Computed values

| Formula | Case | Functional | Result |
|---|---|---|---|
| [Cu(HO$_{2}$)(OH)(H$_{2}$O)$_{3}$](aq) | square pyramidal, doublet, ligand bound by 1 O, protonated at O; ligand, in any protonation state: peroxide | B3LYP-D4/C-PCM with no outer waters | Cu–O bond distance to the ligand 1.957 Å; r(Cu-OH) 1.906 Å; shortest Cu–O(aqua) bond length 2.050 Å; longest Cu–OH2 bond length 2.433 Å |
| Cu(HO$_{2}$)(H$_{2}$O)$_{4}$⁺ (aq) | square pyramidal, doublet, ligand bound by 1 O, protonated at O; ligand, in any protonation state: peroxide | B3LYP-D4/C-PCM with no outer waters | Cu–O bond distance to the ligand 1.911 Å; shortest Cu–O(aqua) bond length 2.041 Å; longest Cu–OH2 bond length 2.269 Å |
| [Cu(NO$_{3}$)$_{2}$(H$_{2}$O)$_{2}$]- in aqueous media | tetrahedral, singlet, ligand bound by 2 O; ligand, in any protonation state: nitrate | B3LYP-D4/C-PCM with no outer waters | Cu–O bond distance to the ligand 2.114 Å; Cu–OH2 bond length 2.145 Å |